Ga2AlB3N2Sb4 (space group No. 8) by PET-MAD-S 1.6 (machine-learned potential) => lowest optical phonon at the zone centre (negative if imaginary) 36.03 cm⁻¹
PbAu2ZnGa (space group No. 156) by hybrid DFT (HSE06) => lowest optical phonon at the zone centre (negative if imaginary) 40.20 cm⁻¹
Ir2In2B (space group No. 71), at 1.5 GPa by MACE-MPA-0 (machine-learned potential) => lowest optical phonon at the zone centre (negative if imaginary) 80.50 cm⁻¹
Hf2GeS4Se2 (space group Cm) by SevenNet-0+D3(BJ) (machine-learned potential) => lowest optical phonon at the zone centre (negative if imaginary) 52.85 cm⁻¹
AlB2N3 (space group Cmc21), +2% biaxial strain in the (001) plane by DFT (r2SCAN) => lowest optical phonon at the zone centre (negative if imaginary) 220.8 cm⁻¹, mean lattice thermal conductivity at 300 K 78.55 W/(m K), mean lattice thermal conductivity at 300 K with a single isotope of each element 81.56 W/(m K)
ZrMn2 (space group I4/mmm), on the lattice of VMn2 by PET-OMat-S (machine-learned potential) => lowest optical phonon at the zone centre (negative if imaginary) 240.5 cm⁻¹
MgWS4 (space group No. 13), -3% biaxial strain in the (100) plane by PET-MAD-S 1.6 (machine-learned potential) => lowest optical phonon at the zone centre (negative if imaginary) 52.50 cm⁻¹
Cd4Zn4S7Se (space group P3m1) by PET-OMat-S+D3(BJ) (machine-learned potential) => lowest optical phonon at the zone centre (negative if imaginary) 17.39 cm⁻¹
MgZrO3 (space group No. 167) by DFT (PBEsol) => lowest optical phonon at the zone centre (negative if imaginary) -198.9 cm⁻¹
SrAuZn2Ga (space group I4mm) by DFT (PBEsol) => lowest optical phonon at the zone centre (negative if imaginary) 53.30 cm⁻¹
Cu3Au-type VPt3, +1.5% uniaxial strain along [001] by HISS => lowest optical phonon at the zone centre (negative if imaginary) 120.0 cm⁻¹
Rb2AgInI4 (space group No. 10) by PET-MAD-S 1.6 (machine-learned potential) => lowest optical phonon at the zone centre (negative if imaginary) -32.35 cm⁻¹